| formula | symmetry | case | theory | remark | result |
|---|---|---|---|---|---|
| CuSSeY | P3m1 | - | r2SCAN meta-GGA | - | maximum Pockels coefficient r_max 3.40 pm/V; maximum n³r 74.9 pm/V; maximum electro-optic figure of merit n³r/ε (ε along the field) 7.11 pm/V |
| F₆NiSn | R3̄ | at T = 600 K | r2SCAN+U | - | lattice heat conductivity 3.5 W/(m K); phonon thermal conductivity of the isotopically pure crystal 3.5 W/(m K); lattice thermal conductivity of a polycrystal with 100 nm grains 3.0 W/(m K); lattice component of thermal diffusivity 1.1 mm²/s; C_V 3.04 MJ/(m³ K); specific-heat-weighted anharmonic phonon linewidth in percent of frequency 5.9 |
| cubic B₇INi₃O₁₃ boracite | - | - | r2SCAN+U | - | average on-site IFC (Ni) 165 N/m; average on-site IFC (B) 531 N/m; average on-site IFC (O) 433 N/m; average on-site IFC (I) 53 N/m |
| NiO₃Si | C2/c | at T = 300 K | r2SCAN+U | - | a-axis lattice thermal conductivity of a single 100 nm grain 3.6 W/(m K); intragranular κ_lat along the b axis (grain size 100 nm) 2.9 W/(m K); c-axis κ_ph within one 100 nm crystallite 6.6 W/(m K) |
| GaAlSb2 | I-42d | at 300 K | r2SCAN+rVV10 | - | cutoff frequency for 50% of the phonon heat transport 33 1/cm; cutoff frequency for 90% of the phonon heat transport 73 1/cm |
| AlGePSr₂ | P2₁/m | at T = 600 K | r2SCAN+rVV10 | - | lattice heat conductivity 1.3 W/(m K); phonon thermal conductivity of the isotopically pure crystal 1.3 W/(m K); lattice thermal conductivity of a polycrystal with 100 nm grains 1.1 W/(m K); lattice component of thermal diffusivity 0.91 mm²/s; C_V 1.43 MJ/(m³ K); specific-heat-weighted anharmonic phonon linewidth in percent of frequency 3.4 |
| ZnGaON | Pmc21 | - | r2SCAN meta-GGA | - | maximum longitudinal piezoelectric coefficient e_33* 1.10 C/m2; maximum longitudinal piezoelectric strain coefficient 5.8 pC/N; maximum shear piezoelectric response d_shear 8.4 pC/N; hydrostatic piezoelectric strain coefficient (magnitude) 0.6 pC/N; largest longitudinal piezoelectric voltage constant 56.9 mV m/N; maximum k_t² 4.4 % |
| AlInO₂ | R3̄m | hole carriers | r2SCAN + spin-orbit coupling | The undoped crystal's own electrons and holes change the coefficient by 10 μV/K or more up to 10¹⁸ per cm³ at 300 K, up to 10¹⁹ at 600 K and up to 10¹⁹ at 900 K, and the second set's often at heavier doping and lower temperature too. Those values hang on the gap, and on giving electrons and holes the same relaxation time. r2SCAN usually makes a gap too narrow. HSE06 gives these bands a gap of 0.38 eV | Seebeck coefficient (1e+18 cm⁻³ doping, 300 K) 372 μV/K; Seebeck coefficient (1e+19 cm⁻³ doping, 300 K) 186 μV/K; Seebeck coefficient (1e+20 cm⁻³ doping, 300 K) 34 μV/K |
| Ca₂CuO₃ | Immm | at T = 300 K | r2SCAN meta-GGA | - | median phonon MFP for thermal transport 19 nm; median speed of heat-carrying phonons 3.8 km/s; median heat-carrier lifetime 4.7 ps |
| Ba₃LaO₆Rh | R3̄c | at T = 600 K | r2SCAN meta-GGA | - | a-axis lattice thermal conductivity 2.0 W/(m K); κ_L,b 2.0 W/(m K); phonon thermal conductivity parallel to c 3.0 W/(m K) |
| BaBiNO₅ | Cm | - | HSE06 hybrid DFT | - | clamped-ion dielectric permittivity ε(∞) 3.24; real part of the refractive index 1.80; birefringence 0.103; reflectivity below the band gap 0.082; clamped-ion polarisability 13.6 Å³ per formula unit |
| YAgSn | P63mc | - | PBEsol + spin-orbit coupling | - | temperature coefficient of resistance (TCR) at 300 K 0.35 % per K; volume resistivity at 77 K 5.1 μΩ cm; lowest 8 nm nanowire resistivity among the three axes at 300 K 71 μΩ cm; current-weighted electron mean free path at 300 K 26 nm; Drude scattering time τ at 300 K 43 fs; electronic thermal conductivity κ_e at 300 K estimated using the Wiedemann-Franz law 26 W/(m K) |